Simulation summary

Crystal, Space group, System, Theory, Calculated band gap [eV]
(010)-oriented monoclinic La2RhGa surface, P21/m, 7.8 Å thick layer, GGA-PBEsol, 0.00
V5Cr4Zn, P4/mmm, "(101) surface, 5.7 Å film", r²SCAN, 0.00